a-SiO2 (4.1 OH/nm²), reaction MoF6 → MoF5* + F* at a full inhibitor layer of ethanol (bound by EtOH + OH* → C2H5O* + H2O; 3.4 per nm²), 1.45 nm² supercell, gas pressure 10 Pa | transition-state theory on optB88-vdW//r²SCAN+rVV10 (remark: not checked against measurements; one patch of a glass that a learned potential made; the product can fall back, so it assumes a further step that takes 1 s; the slab has a lower form; with estimated vibrations) | log10 of the net rate per site in s⁻¹, ignoring competing reactions (250 °C): -12.6 | log10 of the net rate per site in s⁻¹, ignoring competing reactions (400 °C): -12.8 | log10 of the net rate per site in s⁻¹, ignoring competing reactions (550 °C): -12.9
a-HfO2 (6.7 OH/nm²), reaction [C4H12NSi]* + Ru(tmm)(CO)3 → [C4H12NSi]Ru(tmm)(CO)2* + CO (Ru(tmm)(CO)3 = tricarbonyl(trimethylenemethane)ruthenium) at a full inhibitor layer of bis(dimethylamino)dimethylsilane (bound by SiMe2(NMe2)2 + H* → SiC4H12N* + C2H7N; 1.7 per nm²), less one molecule per cell,, 1.19 nm² supercell, gas pressure 10 Pa | transition-state theory on r²SCAN+rVV10 (remark: not checked against measurements; an unconfirmed saddle; one patch of a glass that a learned potential made; with estimated vibrations) | log10 of the net rate per site in s⁻¹, ignoring competing reactions (150 °C): -19.7 | log10 of the net rate per site in s⁻¹, ignoring competing reactions (250 °C): -16.0 | log10 of the net rate per site in s⁻¹, ignoring competing reactions (350 °C): -13.4